First-principles data

RPBE ΔSCF on r2SCAN+rVV10 geometries run on structurally distorted (100)-oriented cubic TaN with a bare surface, surface Ta atom (bonded to 5 N, and to Cl of the adsorbate; 0.7 Å below the adsorbate-free surface's top heavy atom; one of 2 alike) beside intact adsorbed MoCl5, 0.65 nm⁻² coverage (remark: its lab check passed, but had no case like this; the thin slab distorts; the surface is metastable, as it has a lower form; may be in another magnetic state; the slab is probably too thin, so it may be 0.4 eV off; its calibration, in a metal, may not carry over) finished: Ta 4f7/2 core-level binding energy relative to EF (calibrated against one experimental peak) = 23.90 eV
PW6B95-D3(BJ)//ωB97X-D3(BJ) run on gas-phase reaction Ta(CH₃O)₅ + HI → Ta(CH₃O)₄I + CH₃OH (remark: the same calculation in ωB97M-V missed its lab check on activation energies; a lower saddle may exist) finished: ΔH‡(298 K) relative to separated reactants on the singlet surface = -19.6 kJ/mol
ωB97M-V/C-PCM//B3LYP-D4 run on the aqueous oxidation of the Ge-Si bond of GeH(SiH3)2-SiH3 (a cluster model of SiGe) by peracetic acid, 3 further explicit waters, etchant at 1 mol/L, an alternative to the lowest path found, multistep oxidation (remark: this method missed its lab check; rough, as a constrained structure stands in for a saddle; ωB97M-V's barriers for Ge and SiGe are far above those from measured etch rates) finished: Gibbs free energy barrier at 25 °C (largest rise from the reactants or any preceding minimum) = 122.1 kJ/mol
LAK on r2SCAN geometries run on amorphous indium gallium zinc oxide with an atomic ratio of In:Ga:Zn = 1:3:6, Zn atom (bonded to 3 O; to 4 O without the defect; 1.88 Å from the defect) at an O vacancy (charge 0; the missing O was bonded to 4 Zn; nearest metals Zn at 1.6 Å, Zn at 1.8 Å, Zn at 1.9 Å, Zn at 2.6 Å and Ga at 3.5 Å) (remark: such values missed their lab check; a learned potential made the glass) finished: ⁶⁷Zn C_Q = -12.9 MHz